We ran r2SCAN molecular dynamics on the recoil ejection of O from the surface of bare wz-ZnO(10-10) (kick 25° from the outward normal at a random open azimuth to the O atom, which has 3 O-Zn bonds to the surface and is outermost, 1.34 nm² cell at 0 K, one trajectory after a recoil of 7.89 eV) and found that its kinetic energy of O along the surface normal at t = 6.59 fs is 5.67 eV, its kinetic energy of O along the surface normal at t = 12.87 fs is 4.00 eV, its kinetic energy of O along the surface normal at t = 20.38 fs is 2.32 eV, its kinetic energy of O along the surface normal at t = 32.36 fs is 1.34 eV, its kinetic energy of O along the surface normal at t = 46.27 fs is 0.74 eV and its kinetic energy of O along the surface normal at t = 64.04 fs is 0.45 eV.
We ran r2SCAN molecular dynamics on the recoil ejection of O from the surface of bare a-HfO2 (kick along the outward normal to the O atom, which has 4 O-Hf bonds to the surface and lies 2.20 Å below the highest atom, 1.19 nm² cell at 0 K, one trajectory after a recoil of 11.48 eV) (remark: a learned potential made the glass) and found that its kinetic energy of O along the surface normal at t = 4.64 fs is 10.67 eV, its kinetic energy of O along the surface normal at t = 9.56 fs is 8.85 eV, its kinetic energy of O along the surface normal at t = 14.14 fs is 6.77 eV, its kinetic energy of O along the surface normal at t = 20.7 fs is 4.26 eV, its kinetic energy of O along the surface normal at t = 28.84 fs is 3.00 eV and its kinetic energy of O along the surface normal at t = 36.77 fs is 2.20 eV.